Crystal & Space group & System & Method & Result \\
\hline
Cu7Al2O10 & C2/m & - & r2SCANh & calculated band gap 1.8 eV \\
MgBe2Te2Se & P3m1 & interstitial H & the study of a defect (r2SCAN+rVV10, against HSE06's band edges) & mid-gap defect formation energy in the most favourable chemical-potential limit 0.98 eV \\